Calculated properties

InGa4AlN6 (space group P3) by DFT-r2SCAN => hole effective mass (harmonic mean over directions) 0.464 m₀, median photon energy of the optical transitions 7.925 eV
MgPb$_4$SSe$_4$ (space group I4/m), at 3 GPa by BEEF-vdW => hole effective mass (harmonic mean over directions) 0.221 m₀